First-principles data

When [TaO(C$_{6}$H$_{4}$O$_{2}$)(OH)$_{3}$]²⁻ dissolved in water (octahedral, singlet, ligand bound by 2 phenolic O; ligand, in any protonation state: catecholate) is calculated with B3LYP-D4/C-PCM with 12 explicit outer waters, the mean bond length from Ta to the ligand's phenolic O is 2.155 angstrom, the mean Ta=O distance is 1.808 angstrom, the mean bond length ⟨Ta–OH⟩ is 2.023 angstrom, the number of H-bonds donated by the solute to the outer waters is 3 and the no. of H-bonds accepted from outer H₂O is 10.